Computed values

rhombohedral BaTiO3 (R3m), Y on Ti's site / r2SCAN / Bader charge on Y for defect charge state q = +1 2.19 e / Bader charge on Y for defect charge state q = -1 2.17 e